crystal & symmetry & case & functional & remark & result \\
\hline
Li5SbO5 & C2/m & - & r2SCAN+rVV10 & - & crystallographic density Dx 3.97 g/cm3; ΔE vs. competing phases 79 meV atom⁻¹; E_coh per atom 4.28 eV per atom \\
KLuZrSe4 & P2/m & - & r²SCAN & - & magnetic moment 0.0 μB/atom \\
filled skutterudite ThPt4Ge12 & - & - & PBEsol, quasi-harmonic to first order & - & PBEsol coefficient of linear thermal expansion (CLTE) at room temperature, averaged over the three axes 9.7 ×10⁻⁶ K⁻¹; linear thermal expansivity α averaged from 300 K to 1000 K using the PBEsol functional 10.1 ×10⁻⁶ K⁻¹; GGA-PBEsol mean Grüneisen coefficient at room temperature 1.68; thermal pressure coefficient αK_T at room temperature (PBEsol) 3.58 MPa/K \\
RbLi2AcF6 & P4/mmm & - & HSE & - & calculated E_gap 9.3 eV \\
K3Be2F7 & P-421m, No. 113 & non-spin-polarized & r2SCAN+rVV10 & - & calculated direct gap Eg^dir 7.35 eV \\
PbHfO3 (lead hafnate) & Pbam, No. 55 & - & r2SCAN, averaged at 300 K & - & direction-averaged hole mass 0.85 m0 \\
KBrO3 & R3m & - & r²SCAN & - & magnetic moment 0.0 μB/atom \\
Li2Al2SiS6 & Cc, No. 9 & - & HSE & - & calculated direct gap Eg^dir 4.50 eV \\
GeAs2Te4 & R-3m, No. 166 & - & HSE & - & calculated direct gap Eg^dir 0.68 eV \\
Rb6NaLu5F22 & Fddd, No. 70 & - & a learned potential, on a structure that the potential relaxed and DFT didn't & - & volume of the MLFF-optimized structure without DFT optimization 18.98 Å³ per atom; E_f (MLIP energy and geometry, not DFT-relaxed) -3.814 eV per atom; ΔE_MLIP vs. competing phases (MLIP-relaxed, not DFT-relaxed) 53 meV atom⁻¹ \\
MgIn2Te4 (magnesium indium telluride) & I-42m, No. 121 & - & r2SCAN+rVV10 with independent particles and r2SCAN+rVV10's gap & - & ion-clamped dielectric constant within the independent-particle approximation (IPA) 8.29; difference in optical absorption threshold between polarizations 0.27 eV \\
RuBi4Br2 & C2/m & - & r2SCAN+rVV10 & - & magnetic moment 0.0 μB/atom \\
LiPd2Cu & R-3m, No. 166 & - & r²SCAN & - & ρph(300 K) along the best-conducting direction (r2SCAN) 3.23 micro-ohm cm; r2SCAN electrical resistivity anisotropy ratio (max/min) 3.66; phonon-limited resistivity at 77 K from the Ziman formula (r2SCAN) 0.67 micro-ohm cm; temperature coefficient of the phonon-limited resistivity at room temperature in r2SCAN 0.365 % per K; Drude relaxation time at room temperature (r2SCAN) 29.9 fs; intraband plasma energy at the r2SCAN level 6.20 eV \\
VRuP & Pnma & - & r²SCAN & - & magnetic moment 0.0 μB/atom \\
ordered Na0.2Li0.8 & I4/mmm, No. 139 & - & r²SCAN & - & crystallographic density Dx 0.69 g/cm3; ΔE vs. competing phases 19 meV atom⁻¹; E_coh per atom 1.46 eV per atom; density of states at the Fermi energy 0.42 per eV per atom \\
La2BeN2 & I4/mmm, No. 139 & - & r²SCAN & - & calculated E_gap 0.0 eV \\
KBa4Nb3S12 & P63, No. 173 & - & r²SCAN & - & crystallographic density Dx 3.19 g/cm3; ΔE vs. competing phases 41 meV atom⁻¹; E_coh per atom 4.89 eV per atom \\
Cs2Nb3ReO12 & R3m, No. 160 & - & DD-r2SCANH with spin-orbit coupling & - & energy by which the lowest direct gap exceeds the band gap with the DD-r2SCANH functional 0.02 eV \\
MgSb2O4 & P42/mbc, No. 135 & - & r²SCAN & - & averaged effective mass of the heavier carrier type (electron or hole) 2.21 m0; heavier-to-lighter carrier mean effective mass ratio 2.17 \\
ZnGaON & P3m1, No. 156 & - & r²SCAN & - & ΔEf -1.1 eV per atom \\
K3Sn2O3Br & P-3m1 & - & HSE & - & calculated E_gap 3.2 eV \\
LaAl4 & I4/mmm & - & r²SCAN & - & magnetic moment 0.0 μB/atom \\
KNaSn & P63/mmc, No. 194 & - & r2SCAN+rVV10, from the optical spectrum & - & Drude plasma energy ħω_p 4.75 eV \\
ZrSnTe4 & Cmc21, No. 36 & - & r2SCAN+rVV10 & without LO-TO splitting & highest optical phonon frequency at Γ 224 cm^-1 \\